With DFT (r2SCAN), we obtain for Y3Co4Ge4 (I-43m) a mean Bader basin volume (Y) of 16.1 Å³, a mean Bader basin volume (Co) of 13.9 Å³ and a mean Bader basin volume (Ge) of 21.3 Å³.
With r²SCAN+rVV10, we obtain for As2Se2S (C2/m) an electron mass (along b) of 0.12 m_e, an electron mass (at 26° from c) of 0.24 m_e and an electron mass (at 26° from the normal to the bc plane) of 1.1 m_e.